## Magnéli phase V4O7
r2SCAN+U results
shear modulus: 92 GPa
Young's modulus: 243 GPa

## MgZr3N (Pm-3m)
r²SCAN results
shear modulus: 70 GPa
Young's modulus: 179 GPa

## Hg2ZnSe2S (Cmc2_1)
r2SCAN+rVV10 results
shear modulus: 18 GPa
Young's modulus: 48 GPa

## HoICl2 (C2/m)
r2SCAN+D4 results
shear modulus: 6 GPa
Young's modulus: 15 GPa

## pyrochlore Gd2Hf2O7
r2SCAN+rVV10 results
shear modulus: 103 GPa
Young's modulus: 260 GPa

## Cs2GeTe3 (C2/m)
r2SCAN+rVV10 results
shear modulus: 4 GPa
Young's modulus: 11 GPa

## Ba2SiSe4 (P21/m)
r²SCAN results
shear modulus: 15 GPa
Young's modulus: 38 GPa

## WRh7 (Cmmm)
r²SCAN results
shear modulus: 160 GPa
Young's modulus: 404 GPa